{"formula": "Zn3Al2S5Se", "sg": "R3", "xc": "r²SCAN", "formation energy from the elements [eV per atom]": -1.1}
{"formula": "ordered ZrS0.5SeTe0.5", "sg": "P3m1", "case": "constrained to the Ge2SSe2Te lattice", "xc": "optB86b-vdW", "D(E) averaged from about 0.2 eV below to about 0.2 eV above EF [states/eV per atom]": 0.326}
{"formula": "In2Ga5Sb4As3", "sg": "Cm", "xc": "HSEsol", "mean atomic volume [Å³/atom]": 27}
{"formula": "FeCo2Ir6", "sg": "P-31m", "xc": "r²SCAN", "remark": "not the ground state", "crystallographic density Dx [g/cm^3]": 18.30, "average distance from each atom to its closest neighbor [Å]": 2.596, "unit-cell parameter a [Å]": 4.645, "unit cell dimension c [Å]": 6.443, "avg. distance from Fe to its 12 NNs [Å]": 2.641, "avg. distance from Co to its 12 NNs [Å]": 2.639}
{"formula": "BaZnGe", "sg": "P63/mmc", "case": "under biaxial strain of +0.8% in the (0001) plane", "xc": "HSE06", "frequency of the lowest Γ-point optical mode (negative values denote imaginary frequencies) [cm⁻¹]": 64.95}
{"formula": "AuGaTe2", "sg": "P3m1", "xc": "SOGGA11", "D(E) averaged from about 0.2 eV below to about 0.2 eV above EF [states/eV per atom]": 0.608}
{"formula": "TiNbNi2Zn2", "sg": "P-3m1", "xc": "rMS-RPBEl", "D(E) averaged from about 0.2 eV below to about 0.2 eV above EF [states/eV per atom]": 0.431}
{"formula": "Cd2SiO4", "sg": "C2/m", "xc": "HSE06", "frequency of the lowest Γ-point optical mode (negative values denote imaginary frequencies) [cm⁻¹]": 59.96}